{"compound": "VTlF2", "space_group": "R-3m", "method": "CHGNet 0.3.0 (machine-learned potential)", "elastic modulus C44 [GPa]": 0.48, "Poisson's ratio (Voigt–Reuss–Hill average)": 0.355}
{"compound": "Ca3PBr3", "space_group": "Pm-3m", "method": "DFT (PBEsol)", "elastic modulus C44 [GPa]": 18.67, "Poisson's ratio (Voigt–Reuss–Hill average)": 0.234}
{"compound": "Pd3AgCu2", "space_group": "P-3m1", "method": "EAM (force field)", "elastic modulus C44 [GPa]": 35.30, "Poisson's ratio (Voigt–Reuss–Hill average)": 0.377, "polycrystalline longitudinal sound velocity [km/s]": 4.428, "vt (polycrystal) [km/s]": 1.966, "θD^el [K]": 272.0}
{"compound": "SrZnRhSn2", "space_group": "P4/nmm", "method": "MACE-MPA-0 (machine-learned potential)", "elastic modulus C44 [GPa]": 18.97, "Poisson's ratio (Voigt–Reuss–Hill average)": 0.363, "polycrystalline longitudinal sound velocity [km/s]": 3.417, "vt (polycrystal) [km/s]": 1.586, "θD^el [K]": 185.0}
{"compound": "Nb8Mn3Fe5", "space_group": "Pm-3m", "method": "DFT (PBEsol)", "elastic modulus C44 [GPa]": 59.12, "ω_max(Γ) of the simulation cell [cm⁻¹]": 274.5, "highest spin magnetic moment among all atomic sites [μ_B]": 1.162, "mixing energy relative to NbMn and NbFe in the Pm-3m structure [meV atom⁻¹]": 10.17, "Poisson's ratio (Voigt–Reuss–Hill average)": 0.362, "polycrystalline longitudinal sound velocity [km/s]": 5.979}
{"compound": "PdNi5", "space_group": "P-62m", "method": "MEAM (force field)", "elastic modulus C44 [GPa]": 65.71, "Poisson's ratio (Voigt–Reuss–Hill average)": 0.311, "polycrystalline longitudinal sound velocity [km/s]": 5.579, "vt (polycrystal) [km/s]": 2.924, "θD^el [K]": 428.7}
{"compound": "RaCd2As2", "space_group": "P-3m1", "method": "DFT (PBEsol)", "elastic modulus C44 [GPa]": 22.10, "Poisson's ratio (Voigt–Reuss–Hill average)": 0.275, "polycrystalline longitudinal sound velocity [km/s]": 3.449, "vt (polycrystal) [km/s]": 1.921, "θD^el [K]": 210.2}
{"compound": "PtNi2Si4", "space_group": "R-3m", "method": "PET-OMat-S (machine-learned potential)", "elastic modulus C44 [GPa]": 72.99, "Poisson's ratio (Voigt–Reuss–Hill average)": 0.336, "polycrystalline longitudinal sound velocity [km/s]": 5.736, "vt (polycrystal) [km/s]": 2.849, "θD^el [K]": 395.9}
{"compound": "Ba2PI", "space_group": "R-3m", "method": "MACE-MPA-0 (machine-learned potential)", "elastic modulus C44 [GPa]": 13.64, "Poisson's ratio (Voigt–Reuss–Hill average)": 0.237, "polycrystalline longitudinal sound velocity [km/s]": 2.813, "vt (polycrystal) [km/s]": 1.651, "θD^el [K]": 158.2}
{"compound": "TiRu3Al2", "space_group": "P4/mmm", "method": "SevenNet-l3i5 (machine-learned potential)", "elastic modulus C44 [GPa]": 65.70, "Poisson's ratio (Voigt–Reuss–Hill average)": 0.352, "polycrystalline longitudinal sound velocity [km/s]": 6.498, "vt (polycrystal) [km/s]": 3.104, "θD^el [K]": 430.6}
{"compound": "MgAg3Zn3", "space_group": "P63/m", "method": "PET-MAD-S 1.6 (machine-learned potential)", "elastic modulus C44 [GPa]": 28.07, "Poisson's ratio (Voigt–Reuss–Hill average)": 0.350, "polycrystalline longitudinal sound velocity [km/s]": 3.867, "vt (polycrystal) [km/s]": 1.856, "θD^el [K]": 246.8}
{"compound": "MnInSn", "space_group": "P4/mbm", "method": "MACE-MPA-0 (machine-learned potential)", "elastic modulus C44 [GPa]": 32.02, "ω_max(Γ) of the simulation cell [cm⁻¹]": 169.7, "Poisson's ratio (Voigt–Reuss–Hill average)": 0.235, "polycrystalline longitudinal sound velocity [km/s]": 3.364, "vt (polycrystal) [km/s]": 1.979, "θD^el [K]": 238.6}
{"compound": "V4Co5", "space_group": "I4/mmm", "method": "SevenNet-0 (machine-learned potential)", "elastic modulus C44 [GPa]": 111.5, "Poisson's ratio (Voigt–Reuss–Hill average)": 0.369, "polycrystalline longitudinal sound velocity [km/s]": 5.802, "vt (polycrystal) [km/s]": 2.641, "θD^el [K]": 393.3}
{"compound": "trigonal K2SiH6", "method": "PET-OMAD-S (machine-learned potential)", "elastic modulus C44 [GPa]": 12.29, "Poisson's ratio (Voigt–Reuss–Hill average)": 0.192, "polycrystalline longitudinal sound velocity [km/s]": 4.757, "vt (polycrystal) [km/s]": 2.937, "θD^el [K]": 422.9}
{"compound": "IrAlO4", "space_group": "I41md", "method": "MACE-MPA-0 (machine-learned potential)", "elastic modulus C44 [GPa]": 90.99, "ω_max(Γ) of the simulation cell [cm⁻¹]": 650.8, "Poisson's ratio (Voigt–Reuss–Hill average)": 0.309, "polycrystalline longitudinal sound velocity [km/s]": 6.141, "vt (polycrystal) [km/s]": 3.228, "θD^el [K]": 497.3}
{"compound": "In2AsSb", "space_group": "I-42d", "method": "DFT (PBEsol)", "elastic modulus C44 [GPa]": 30.94, "Poisson's ratio (Voigt–Reuss–Hill average)": 0.294, "hardness (Vickers, empirical estimate) [GPa]": 3.505, "polycrystalline longitudinal sound velocity [km/s]": 3.752, "vt (polycrystal) [km/s]": 2.026, "θD^el [K]": 213.6}
{"compound": "Co2Ni3", "space_group": "R-3m", "method": "PET-OMat-S (machine-learned potential)", "elastic modulus C44 [GPa]": 83.05, "Poisson's ratio (Voigt–Reuss–Hill average)": 0.282, "polycrystalline longitudinal sound velocity [km/s]": 5.977, "vt (polycrystal) [km/s]": 3.291, "θD^el [K]": 494.3}
{"compound": "LaNiRuGe2", "space_group": "F222", "method": "SevenNet-0 (machine-learned potential)", "elastic modulus C44 [GPa]": 31.70, "Poisson's ratio (Voigt–Reuss–Hill average)": 0.366, "polycrystalline longitudinal sound velocity [km/s]": 4.322, "vt (polycrystal) [km/s]": 1.988, "θD^el [K]": 252.2}
{"compound": "TiIrGa5", "space_group": "P4/mmm", "method": "PET-OMat-S (machine-learned potential)", "elastic modulus C44 [GPa]": 41.38, "Poisson's ratio (Voigt–Reuss–Hill average)": 0.337}
{"compound": "Hf2TiAl3", "space_group": "P63/mmc", "method": "MACE-MPA-0 (machine-learned potential)", "elastic modulus C44 [GPa]": 76.46, "Poisson's ratio (Voigt–Reuss–Hill average)": 0.264, "polycrystalline longitudinal sound velocity [km/s]": 5.529, "vt (polycrystal) [km/s]": 3.129, "θD^el [K]": 396.5}
{"compound": "Zr2Pt2GeSi", "space_group": "R3m", "method": "DFT (PBEsol)", "elastic modulus C44 [GPa]": 60.52, "Poisson's ratio (Voigt–Reuss–Hill average)": 0.321, "polycrystalline longitudinal sound velocity [km/s]": 5.057, "vt (polycrystal) [km/s]": 2.595, "θD^el [K]": 324.7}
{"compound": "RbKNaSb", "space_group": "F-43m", "method": "WC", "elastic modulus C44 [GPa]": 10.59, "Poisson's ratio (Voigt–Reuss–Hill average)": 0.262, "polycrystalline longitudinal sound velocity [km/s]": 2.937, "vt (polycrystal) [km/s]": 1.667, "θD^el [K]": 170.2}
{"compound": "Au2Cu3InSn6", "space_group": "R-3", "method": "PET-OMat-S (machine-learned potential)", "elastic modulus C44 [GPa]": 15.43, "Poisson's ratio (Voigt–Reuss–Hill average)": 0.410, "polycrystalline longitudinal sound velocity [km/s]": 2.935, "vt (polycrystal) [km/s]": 1.147, "θD^el [K]": 137.4}
{"compound": "RbAu3Se2", "space_group": "P-3m1", "method": "HSE06 hybrid DFT", "elastic modulus C44 [GPa]": 5.28, "Poisson's ratio (Voigt–Reuss–Hill average)": 0.318, "polycrystalline longitudinal sound velocity [km/s]": 1.395, "vt (polycrystal) [km/s]": 0.720, "θD^el [K]": 75.60}
{"compound": "Ga7As5Sb2", "space_group": "R3m", "method": "PET-OMat-S+D3(BJ) (machine-learned potential)", "elastic modulus C44 [GPa]": 31.62, "Poisson's ratio (Voigt–Reuss–Hill average)": 0.252, "hardness (Vickers, empirical estimate) [GPa]": 5.348}
{"compound": "Au4Ag", "space_group": "I4/m", "method": "PET-MAD-S 1.6 (machine-learned potential)", "elastic modulus C44 [GPa]": 29.65, "Poisson's ratio (Voigt–Reuss–Hill average)": 0.403}
{"compound": "Au2Ag3", "space_group": "R-3m", "method": "EAM (force field)", "elastic modulus C44 [GPa]": 27.31, "Poisson's ratio (Voigt–Reuss–Hill average)": 0.376, "polycrystalline longitudinal sound velocity [km/s]": 3.428, "vt (polycrystal) [km/s]": 1.529, "θD^el [K]": 200.4}
{"compound": "Hg3ZnSe4", "space_group": "I-42m", "method": "r2SCAN meta-GGA", "elastic modulus C44 [GPa]": 23.99, "Poisson's ratio (Voigt–Reuss–Hill average)": 0.360, "polycrystalline longitudinal sound velocity [km/s]": 3.202, "vt (polycrystal) [km/s]": 1.499, "θD^el [K]": 165.9}
{"compound": "TaPt8", "space_group": "I4/mmm", "method": "PET-OMAD-S (machine-learned potential)", "elastic modulus C44 [GPa]": 115.3, "Poisson's ratio (Voigt–Reuss–Hill average)": 0.347, "polycrystalline longitudinal sound velocity [km/s]": 4.248, "vt (polycrystal) [km/s]": 2.054, "θD^el [K]": 277.8}
{"compound": "PdNi7", "space_group": "R-3m", "method": "PET-OMat-S (machine-learned potential)", "elastic modulus C44 [GPa]": 74.89, "Poisson's ratio (Voigt–Reuss–Hill average)": 0.310}
{"compound": "CdIn2SiAs4", "space_group": "I-42m", "method": "HSE06 hybrid DFT", "elastic modulus C44 [GPa]": 44.05, "Poisson's ratio (Voigt–Reuss–Hill average)": 0.270, "polycrystalline longitudinal sound velocity [km/s]": 4.421, "vt (polycrystal) [km/s]": 2.484, "θD^el [K]": 277.3}
{"compound": "Ta2Mo", "space_group": "P4/nmm", "method": "EAM (force field)", "elastic modulus C44 [GPa]": 94.27, "Poisson's ratio (Voigt–Reuss–Hill average)": 0.331, "polycrystalline longitudinal sound velocity [km/s]": 4.639, "vt (polycrystal) [km/s]": 2.331, "θD^el [K]": 302.2}